First-principles data

a shorted capacitor of polar (Pca21) Hf0.5Zr0.5O2 (001) between W(111) electrodes, 8 cation planes thick, ordered alloy, bcc W strained to fit the film, abrupt single-domain model, polarization counted from cubic fluorite, at the interface that the polarization points toward by r2SCAN+rVV10 (remark: not checked against measurements; the electrode is strained by up to 6.7%; the film reconstructed here) -> areal density of contacts between hafnium in the film and tungsten in the electrode 18.9 per nm², shortest Hf(film)–W(electrode) distance 2.93 Å, mean interfacial bond length between film Hf and electrode W 3.46 Å